First-principles data

Sr₄Pd₅Zn₃ [P6̄m2, #187], S at an interstitial site by r²SCAN (remark: with one Zn atom pushed out of its site, with the framework broken) -> S binding energy (one added atom) 1.52 eV
Ca₂Fe₂Ni₁₅ [R3̄m, #166] by r²SCAN -> minimum anti-site pair energy 0.04 eV
HgAl2Se4 [Fd-3m], (311) surface by r²SCAN -> specific surface energy 0.37 J/m²
Cu₂SnSe₂S(001) surface [Cmc2₁, #36] by r²SCAN -> specific surface energy 0.29 J/m²
stannite Cu2CdSnSe4 [I-42m], (001) surface by RPBE (remark: relaxed again to a volume 9% larger than its try's) -> RPBE-calculated adsorption energy E_ads for OH 1.49 eV, RPBE-calculated adsorption energy E_ads for OOH 4.58 eV, RPBE adsorption energy difference (OH minus OOH) -3.089 eV
Sc₃Ge₇ [Cmmm, #65] by r2SCAN+rVV10 -> theoretical density 5.96 g/cm^3, formation energy with respect to competing phases 62 meV per atom, atomization energy per atom 4.60 eV/atom, DOS at EF 0.31 per eV per atom
Dy₂PbTe [I4₁/amd, #141], neutral vacant Te site by r2SCAN+rVV10 (remark: 4f moments left out) -> total magnetic moment change ΔM upon vacancy formation 0.00 Bohr magnetons
ordered ZnTe₀.₂Se₀.₈ [I4̄, #82] by r2SCAN+rVV10 -> net magnetization 0.00 μB per atom